Calculated properties

Ga₁₂Te₉Se₂S (space group P31m, trigonal) by r2SCAN+D3(BJ) → mean atomic volume 28.7 Å³/atom
ferroelectric lithium metatantalate, Ru replacing Ta, site fraction 1/8 by PBEsol → net magnetic moment of the simulation cell (spin only) 3 μB
TaCr₃CN₃ (112̄0) (space group P3m1, trigonal), film thickness 6.9 Å by PBE (remark: doubtful) → work function φ 3.86 eV
silver aluminum ditelluride (space group R3̄m, rhombohedral) by r2SCAN (remark: doubtful) → density of states within about 0.4 eV of the Fermi energy 0.250 states/eV per atom
Al2GeSiO7 (space group Cm), (010) surface, 3.9 Å film by LDA (remark: doubtful: it includes the strain energy of another functional's geometry) → surface energy per unit area 2.40 J m-2
Al₂Ni₃ (space group P4/mmm, tetragonal), Pd replacing Ni (next to 4 Al and 10 Ni), site fraction 1/24 by PBEsol (remark: doubtful) → net magnetic moment of the simulation cell (spin only) 0.488 μB
ordered Mg₀.₂₅Zn₀.₇₅Se (space group P4̄3m, cubic) by PBE → m_e* 0.12 m_0
Ag (space group R-3m), (11-20) surface, 5.7 Å film by WC → density of states within about 0.2 eV of the Fermi energy 0.374 states/eV per atom